Simulation summary

[r2SCAN shifted to the HSE06 gap] Li6Ir2O7 (space group P-1, triclinic): calculated onset energy in excess of the band gap Eg = 0.06 eV, direct absorption edge (α = 10 μm⁻¹) = 1.51 eV, optical absorption coefficient for vertical transitions at a wavelength of 589 nm = 11 per μm, ideal solar cell efficiency η (thickness L = 0.5 μm, direct absorption) = 30.7 %